Calculated properties

[DD-PBE0 on HSE06 geometries] alpha-aluminium oxide (R-3c), Ru_i defect, q = +3, S = 1/2, approximately C1 symmetry: summed spin population Σρ(Al) = 0.01 electrons, summed spin population Σρ(O) = 0.17 electrons, summed spin population Σρ(Ru) = 0.82 electrons